DFT results

With r2SCAN meta-GGA, we obtain for Ba₂MgPt₄Ga₃ (P4̄m2) a nearest neighbours (Pt–Ga) of 2.56 Å, a nearest neighbours (Mg–Pt) of 2.66 Å and a nearest neighbours (Ba–Pt) of 3.41 Å.
Calculations on BaIrPdIn2 (P4/nmm) with r2SCAN meta-GGA yield a width of hyperbolic range of 0.00 eV and a mean interband ε2 from 800 to 2500 nm of 31.
With r2SCAN meta-GGA, we obtain for BaSr₂SnO₅ (Immm) a bulk over shear modulus of 2.01, a longitudinal sound speed of 5.57 km/s, a transverse sound speed of 3.05 km/s, a mean sound speed of 3.40 km/s, a Debye temperature of 400 K and a minimum lattice thermal conductivity of 1.0 W/(m K).
Calculations on PaPo₂ (Immm) with r²SCAN+rVV10 yield a states at Fermi level with spin-orbit coupling of 0.72 per eV per atom.
Calculations on SrNiRhCu (R3m) with r2SCAN meta-GGA yield an elastic constant (C11) of 194 GPa, an elastic constant (C12) of 73.7 GPa, an elastic constant (C13) of 22.8 GPa, an elastic constant (C33) of 124 GPa, an elastic constant (C44) of 12.8 GPa and an elastic constant (C14) of 5.6 GPa.
Calculations on Ca4(CN2)N2 (Pnma) with r2SCAN meta-GGA yield a gap slope with pressure of 17.7 meV/GPa, a theoretical gap slope with log volume of -1.23 eV, a theoretical least direct gap slope with log volume of -1.11 eV and a hydrostatic bulk modulus of 69.4 GPa.
Calculations on Tl2SiS3 (C2/m) with r²SCAN+rVV10 yield a mean Bader basin volume (Tl) of 30.0 Å³, a mean Bader basin volume (Si) of 5.7 Å³ and a mean Bader basin volume (S) of 30.1 Å³.
With r²SCAN+rVV10, we obtain for Ba₂AgZnN (P2₁/m) an elastic constant (C11) of 36.7 GPa, an elastic constant (C12) of 28.4 GPa, an elastic constant (C13) of 21.7 GPa, an elastic constant (C22) of 59.2 GPa, an elastic constant (C23) of 27.1 GPa and an elastic constant (C33) of 38.6 GPa.